With PET-OMAD-S (machine-learned potential), we obtain for Ag3AsSe4 in P-43m a volume of 25 Å³/atom.